Calculated properties

We ran HSE06 on Ca<sub>6</sub>Ir<sub>6</sub>AlGa<sub>2</sub> (Immm) (remark: doubtful: it includes the strain energy of another functional's geometry) and found that its enthalpy of mixing ΔH<sub>mix</sub> from the Immm end members Ca<sub>2</sub>Ir<sub>2</sub>Ga and Ca<sub>2</sub>Ir<sub>2</sub>Al is -0.102 meV atom⁻¹.